Calculated properties

Formula  Symmetry  Case  Theory  Average nearest-neighbor distance ⟨d_NN⟩ [Å]  Film thickness (nucleus to nucleus) [Å]  Minimum distance between any two atoms [Å]
Au3Cd2(001)  #12  d_slab = 14.2 Å  PBEsol  2.800  12.56  2.727
InAl2N3(110)  #36  d_slab = 14.7 Å  r²SCAN  1.908  12.93  1.787
CsCl-type ScCu(110)  -  d_slab = 4.6 Å  PBE  2.611  2.358  2.611
TaNbGa6  C2/m  (010) surface, 9.6 Å film  PBE  2.676  7.931  2.606